{"compound": "orthorhombic Zr3As2", "space_group": "Pnma", "method": "HSE", "calculated band gap [eV]": 0.00}
{"compound": "hexagonal WMo3Se8", "space_group": "P-6m2", "system": "Sc replacing W, 1 in every 4 substituted", "method": "HSE06+D3(BJ)", "calculated gap between filled and empty levels [eV]": 0.000, "net spin moment of the cell [μB]": 0.999, "largest spin moment on one atom [μB]": 0.232}
{"compound": "CsAlCl4", "space_group": "Pnma", "system": "(100) surface, 5.8 Å film", "method": "HSE", "calculated smallest direct gap [eV]": 6.874}
{"compound": "monoclinic Cu2SnS2Se", "space_group": "Cm", "system": "neutral antisite Sn on the Se sublattice, relative to the pure elements, supercell of 36 atoms", "method": "r²SCAN", "formation energy [eV]": 1.19}
{"compound": "monoclinic Ba2TiO4", "space_group": "P21/c", "system": "H replacing O (site 1 of 4), 1 in every 16 substituted", "method": "PBEsol+DMFT", "largest lasting moment of a d shell in the paramagnet [μB]": 0.861, "largest instantaneous moment of a d shell [μB]": 1.409}
{"compound": "Y2Ru3CoSi4", "space_group": "P-4m2", "system": "neutral Y interstitial, 30-atom cell, from the pure elements", "method": "PET-OMat-S (machine-learned potential)", "formation energy [eV]": 5.52}
{"compound": "trigonal RbTlLiMnH6", "space_group": "P3m1", "method": "r2SCAN+SOC", "largest spin moment on one atom [μB]": 2.108, "largest orbital moment on one atom, in size [μB]": 0.018}
{"compound": "triclinic Ti2WMoC3", "space_group": "P1", "system": "Nb replacing Mo, 1 in every 4 substituted", "method": "r²SCAN", "lattice constant a [Å]": 3.052, "lattice constant b [Å]": 5.266, "lattice constant c [Å]": 5.272, "mean distance from the doped site to its 4 nearest neighbours [Å]": 2.154, "change in volume per atom [%]": 0.765}
{"compound": "tetragonal Y2Sc4Sn3O2", "space_group": "I4/mmm", "method": "r²SCAN", "volume [Å³/atom]": 21.1}
{"compound": "kesterite Cu2ZnGeS4", "space_group": "I-4", "system": "Re substituting for Cu (site 1 of 2), 1 in 10", "method": "GGA-PBEsol", "calculated gap between filled and empty levels [eV]": 0.000}
{"compound": "In2AlPSb2", "space_group": "I-4m2", "method": "DFT-LDA", "remark": "doubtful: the gap is so narrow that the bands may be crossed or inverted", "calculated smallest direct gap [eV]": 0.082}
{"compound": "tetragonal Zr4Mn", "space_group": "I4/m", "method": "r²SCAN", "lattice constant a [Å]": 7.907, "lattice constant c [Å]": 3.275, "density [g/cm³]": 6.809, "mean distance to the nearest neighbour [Å]": 2.752, "shortest distance between two atoms [Å]": 2.752}
{"compound": "orthorhombic La5Si3O", "space_group": "Fmmm", "system": "Ga replacing Si (9-fold site), 1 in every 12 substituted", "method": "r²SCAN", "density of states within about 0.4 eV of the Fermi level [states/eV per atom]": 0.779}
{"compound": "SbSeS", "space_group": "Cm", "method": "PET-OMat-S+D3(BJ) (machine-learned potential)", "formation energy [eV/atom]": -0.27}
{"compound": "tetragonal Mg3La4Y", "space_group": "P4/mmm", "system": "Lu replacing Y, 1 in every 4 substituted", "method": "PET-MAD-S 1.6 (machine-learned potential)", "remark": "doubtful: it relaxed to a cell whose proportions differ from the given one's by over 8%", "substitution energy [eV]": 0.01}
{"compound": "tetragonal Hg2STe(110) surface", "space_group": "I-42d", "system": "film 4.4 angstroms in thickness", "method": "PET-MAD-S 1.6 (machine-learned potential)", "surface energy [J/m2]": 0.16}